First-principles data

At the r2SCAN level, H at the [1-100](11-23) STGB in hcp Ru (tilt axis [1-100], boundary plane (11-23)) (most stable interstitial segregation site, A = 0.83 nm² per solute atom) (remark: this method missed its lab check) shows a segregation energy from an interstitial site in bulk Ru (negative if bound) of -0.21 eV.
At the r2SCAN level, H at the Ru(0001)/TiN(111) coincidence interface with N-terminated TiN (areal solute density 1/1.01 nm⁻², commensurate 16:13 surface cells, θ = 13.9°, ε(TiN) = 0.3%, 0.3%) (remark: not checked against measurements; an idealized interface, with no sites tried inside the TiN) shows a segregation energy from an interstitial site in bulk Ru (negative if bound) (most stable site) of 0.09 eV.